## LuMnCo4 intermetallic [P6_3mc]
r2SCAN results
largest atomic magnetic moment: 3.88 μB
saturation magnetization: 1.48 T
magnitude of the spin polarisation P at the Fermi energy: 70 %
ferromagnetic stabilization energy relative to the lowest competing magnetic order: 127 meV per magnetic atom

## NaMn3O6 [Cmcm]
r2SCAN+U results
theoretical minimum direct band gap: 1.52 eV

## Ba2AuP [I41/amd]
r2SCAN results
magnetic moment: 0.00 μB per atom

## YTa3Ru2 intermetallic [P4/mmm]
r2SCAN results
magnetic moment: 0.00 μB per atom